| formula | space group | case | theory | result |
|---|---|---|---|---|
| rhombohedral In2GaAlO6 (indium gallium aluminum oxide) | R3, rhombohedral | strained +2.25% in shear between [1-100] and [0001] | SevenNet-0 (machine-learned potential) | energy relative to the unstrained cell 0.998 meV/atom; shear stress 1.279 GPa |
| AgTaO3 | Pm-3m | -1% biaxial strain in the (001) plane | DFT-LDA | energy relative to the unstrained cell 4.286 meV/atom; mean in-plane stress, positive in tension -5.823 GPa |
| zinc-blende SiGe | - | +2.4% equibiaxial strain in (110), other strain components zero | PET-OMAD-S (machine-learned potential) | energy relative to the unstrained cell 13.38 meV/atom; mean in-plane stress, positive in tension 4.038 GPa |
| hcp iridium | - | +3% isotropic strain within the (11-20) plane | MACE-MPA-0 (machine-learned potential) | energy relative to the unstrained cell 49.45 meV/atom; mean in-plane stress, positive in tension 17.65 GPa |